Calculated properties

The initial uptake of MoO2Br2 after the inhibitor (dimethylamino)trimethylsilane (100 Pa; a full layer wherever it stays) on bare TiN(100) surface versus an amorphous SiO₂ surface with 4.1 OH per nm² (P_prec = 10 Pa) was studied in transition-state theory on r²SCAN+rVV10 (no better than guessing on published processes) (remark: this method missed its lab check on sticking probabilities; first steps on ideal surfaces, not a film's selectivity; one patch of a glass that a learned potential made; the slab has a lower form; this approach missed its lab check on selectivity), where its log10 of the uptake rate on TiN(100) over that on SiO₂ at 250 °C equals 13.3.